First-principles data

beta-gallia (C2/m), Cl_O-Ca_Ga, charge +2, spin 1, on the Ga site with 4 O at a mean 1.84 Å and the O site with 3 Ga at a mean 1.91 Å, about C1 symmetry, nucleus: Ga with 6 O at 1.90 to 2.20 Å, 2.0 Å from the atom with the most spin by DD-PBE0 on HSE06 geometries (remark: the isotropic part lacks core polarization) -> isotropic hyperfine parameter a(⁶⁹Ga) -25.2 MHz, ⁶⁹Ga anisotropic hyperfine parameter b (A∥ = a + 2b) -0.34 MHz
wurtzite GaN (P63mc), Be on Ga's site next to Fe on Ga's site, charge 0, spin 3, about C1 symmetry, nucleus: Ga with 4 N at 1.93 to 1.95 Å, 5.52 Å from the atom with the most spin by DD-PBE0 on HSE06 geometries (remark: a state with opposed spins is lower; not HSE06's ground state; the isotropic part lacks core polarization) -> isotropic hyperfine parameter a(⁶⁹Ga) -15.5 MHz, ⁶⁹Ga anisotropic hyperfine parameter b (A∥ = a + 2b) 0.18 MHz